Task: estimate the TPSS result for a neutral Al-on-Sb antisite (site 2 of 2) in Al4PAsSb2 in R3m (32-atom cell) (remark: doubtful).
Answer: net magnetic moment of the simulation cell (spin only) 0.222 Bohr magnetons and largest single-site spin moment (m_max) 0.023 Bohr magnetons

Task: estimate the rVV10 result for a neutral hydrogen vacancy (site 1 of 3) in LiH3NI in P21, monoclinic (24 atoms/cell).
Answer: net magnetic moment of the simulation cell (spin only) 1 Bohr magnetons

Q: What does SCAN+rVV10 give for vanadium incorporated on the tungsten sublattice in beta-WO3 in Pbcn, orthorhombic (1/8 substitution) (remark: doubtful)?
A: The net magnetic moment of the simulation cell (spin only) is 0.334 Bohr magnetons and the largest single-site spin moment (m_max) is 0.076 Bohr magnetons.

Q: What does HISS give for a neutral cesium vacancy in Cs2SrMgBi2 in P-4m2, tetragonal (24 atoms/cell)?
A: The net magnetic moment of the simulation cell (spin only) is 1 Bohr magnetons and the largest single-site spin moment (m_max) is 0.292 Bohr magnetons.

Task: estimate the LDA result for sodium incorporated on the tin sublattice in LiNbO3-type ZnSnO3 (dopant: Na, 12.5%).
Answer: net magnetic moment of the simulation cell (spin only) 3 Bohr magnetons and largest single-site spin moment (m_max) 0.191 Bohr magnetons

Q: What does LDA give for a neutral chlorine vacancy in B3 LiCl (54 atoms/cell)?
A: The net magnetic moment of the simulation cell (spin only) is 1 Bohr magnetons and the largest single-site spin moment (m_max) is 0.026 Bohr magnetons.

Q: What does r2SCAN+rVV10 give for Bi substituting for Se in CdHgC4N4Se4 in P1 (1 in 8)?
A: The net magnetic moment of the simulation cell (spin only) is 1 Bohr magnetons and the largest single-site spin moment (m_max) is 0.202 Bohr magnetons.

Task: estimate the vdW-DF2 result for a neutral strontium vacancy (10-fold site) in Sr2B2S5 in P1, triclinic (36 atoms/cell).
Answer: net magnetic moment of the simulation cell (spin only) 0.000 Bohr magnetons and largest single-site spin moment (m_max) 0.001 Bohr magnetons

Task: estimate the HSE06 result for boron incorporated on the oxygen sublattice in layered LiNbO2 (1/16 substitution) (remark: doubtful).
Answer: net magnetic moment of the simulation cell (spin only) 0.405 Bohr magnetons and largest single-site spin moment (m_max) 0.092 Bohr magnetons

Q: What does r2SCAN+rVV10 give for zinc incorporated on the thallium sublattice in Tl2ReCl6 in Fm-3m, cubic (1/8 substitution) (remark: not the ground state; doubtful)?
A: The net magnetic moment of the simulation cell (spin only) is 11 Bohr magnetons and the largest single-site spin moment (m_max) is 1.990 Bohr magnetons.

Task: estimate the revTPSS result for Sc substituting for Ge in GeSe2 in I-42d (1 in 10).
Answer: net magnetic moment of the simulation cell (spin only) 0.909 Bohr magnetons and largest single-site spin moment (m_max) 0.058 Bohr magnetons

Q: What does r2SCAN give for vanadium incorporated on the cadmium sublattice in CdSiP2 chalcopyrite (1/10 substitution)?
A: The net magnetic moment of the simulation cell (spin only) is 3 Bohr magnetons and the largest single-site spin moment (m_max) is 2.341 Bohr magnetons.

Task: estimate the PBEsol result for Fe substituting for Sn in chalcopyrite ZnSnAs2 in I-42d (1 in 10) (remark: doubtful: the moment doesn't fit the electron count, so bands are partly filled on this k-mesh).
Answer: net magnetic moment of the simulation cell (spin only) 3.75 Bohr magnetons and largest single-site spin moment (m_max) 2.826 Bohr magnetons

Q: What does AK13 give for Zn substituting for Ni in Y2CoNiO6 in R-3 (1 in 4) (remark: doubtful: the moment doesn't fit the electron count, so bands are partly filled on this k-mesh)?
A: The net magnetic moment of the simulation cell (spin only) is 9.88 Bohr magnetons and the largest single-site spin moment (m_max) is 1.516 Bohr magnetons.

Q: What does r2SCAN give for aluminum incorporated on the iridium sublattice in Cs2IrF2Br4 in C2/m, monoclinic (1/4 substitution)?
A: The net magnetic moment of the simulation cell (spin only) is 3.943 Bohr magnetons and the largest single-site spin moment (m_max) is 0.722 Bohr magnetons.

Q: What does r2SCAN give for a neutral Cl vacancy in Rb2PdF2Cl2 in Pmm2 (28-atom cell)?
A: The net magnetic moment of the simulation cell (spin only) is 1 Bohr magnetons and the largest single-site spin moment (m_max) is 0.657 Bohr magnetons.

Task: estimate the r2SCAN result for neutral silver on the cobalt site in TaCo4Ag in F-43m, cubic (24 atoms/cell) (remark: doubtful).
Answer: net magnetic moment of the simulation cell (spin only) 20.91 Bohr magnetons

Q: What does HSE06 give for neutral titanium on the manganese site in Ti2MnTe6 in P-3m1, trigonal (36 atoms/cell)?
A: The net magnetic moment of the simulation cell (spin only) is 10.55 Bohr magnetons and the largest single-site spin moment (m_max) is 3.933 Bohr magnetons.

Q: What does r2SCAN give for germanium incorporated on the antimony sublattice in Cs2Ba3Cu2Sb2S10 in P-1, triclinic (1/4 substitution)?
A: The net magnetic moment of the simulation cell (spin only) is 1 Bohr magnetons and the largest single-site spin moment (m_max) is 0.140 Bohr magnetons.

Task: estimate the LDA result for V substituting for Sn in Ag2SnSe3 in Cm (1 in 6) (remark: doubtful: the moment doesn't fit the electron count, so bands are partly filled on this k-mesh).
Answer: net magnetic moment of the simulation cell (spin only) 0.751 Bohr magnetons and largest single-site spin moment (m_max) 0.938 Bohr magnetons

Task: estimate the PBEsol+U result for neutral manganese on the germanium site in CaMnGe2O7 in C2, monoclinic (33 atoms/cell).
Answer: net magnetic moment of the simulation cell (spin only) 12 Bohr magnetons and largest single-site spin moment (m_max) 3.198 Bohr magnetons

Task: estimate the HSE06 result for P substituting for Te (next to 1 Bi and 5 Sb) in a sheet of BiSb3Se4Te2 (1 in 4) (remark: doubtful).
Answer: net magnetic moment of the simulation cell (spin only) 0.496 Bohr magnetons and largest single-site spin moment (m_max) 0.079 Bohr magnetons

Task: estimate the SOGGA result for Tl substituting for Cd (next to 4 Se) in Mg2Cd2Se3Te in Cm (1 in 8) (remark: doubtful: the moment doesn't fit the electron count, so bands are partly filled on this k-mesh).
Answer: net magnetic moment of the simulation cell (spin only) 0.832 Bohr magnetons and largest single-site spin moment (m_max) 0.149 Bohr magnetons

Task: estimate the HSE06 result for a neutral Te-on-Ti antisite in TiMoS2Te2 in P-6m2 (24-atom cell).
Answer: net magnetic moment of the simulation cell (spin only) 0.001 Bohr magnetons and largest single-site spin moment (m_max) 0.000 Bohr magnetons

Q: What does WC give for silicon incorporated on the arsenic sublattice (site 2 of 3) in ordered AlP0.25As0.75 in P3m1, trigonal (1/12 substitution) (remark: doubtful: the moment doesn't fit the electron count, so bands are partly filled on this k-mesh)?
A: The net magnetic moment of the simulation cell (spin only) is 0.505 Bohr magnetons and the largest single-site spin moment (m_max) is 0.071 Bohr magnetons.

Task: estimate the LDA result for germanium incorporated on the arsenic sublattice (site 1 of 4) in CdAl4As4Se in R3m, rhombohedral (1/16 substitution) (remark: doubtful: the moment doesn't fit the electron count, so bands are partly filled on this k-mesh).
Answer: net magnetic moment of the simulation cell (spin only) 0.556 Bohr magnetons and largest single-site spin moment (m_max) 0.223 Bohr magnetons

Task: estimate the PBEsol result for zinc incorporated on the cadmium sublattice in Cs2CdNiF6 in Fm-3m, cubic (1/4 substitution) (remark: not the ground state).
Answer: net magnetic moment of the simulation cell (spin only) 8 Bohr magnetons and largest single-site spin moment (m_max) 1.671 Bohr magnetons

Task: estimate the r2SCAN result for a neutral P vacancy (site 1 of 3) in In8P3As5 in R3m (48-atom cell) (remark: doubtful).
Answer: net magnetic moment of the simulation cell (spin only) 0.337 Bohr magnetons and largest single-site spin moment (m_max) 0.035 Bohr magnetons

Q: What does r2SCAN give for a neutral fluorine vacancy in K4H3F in Pm-3m, cubic (32 atoms/cell)?
A: The net magnetic moment of the simulation cell (spin only) is 1 Bohr magnetons and the largest single-site spin moment (m_max) is 0.015 Bohr magnetons.

Task: estimate the r2SCAN result for neutral zinc on the arsenic site in CsZnAs in P63/mmc, hexagonal (24 atoms/cell) (remark: doubtful: the moment doesn't fit the electron count, so bands are partly filled on this k-mesh).
Answer: net magnetic moment of the simulation cell (spin only) 1.11 Bohr magnetons and largest single-site spin moment (m_max) 0.095 Bohr magnetons

Q: What does r2SCAN give for rhenium incorporated on the yttrium sublattice in fergusonite YNbO4 (1/8 substitution)?
A: The net magnetic moment of the simulation cell (spin only) is 2 Bohr magnetons.

Task: estimate the WC result for phosphorus incorporated on the magnesium sublattice in MgAl2O4 in Cmcm, orthorhombic (dopant: P, 25%).
Answer: net magnetic moment of the simulation cell (spin only) 1 Bohr magnetons and largest single-site spin moment (m_max) 0.354 Bohr magnetons